Calculations on a Zn$_{Al}$ center (next to 6 Al and 6 Ti) in HfGa2-type Al$_{2}$Ti (substitution level 1/16) with PBE yield a substitution energy of 0.31 eV.

With LDA, we obtain for a N$_{O}$ center (site 3 of 6) in YLa$_{3}$O$_{6}$ [P3m1, no. 156] (substitution level 1/18) a substitution energy of 5.65 eV.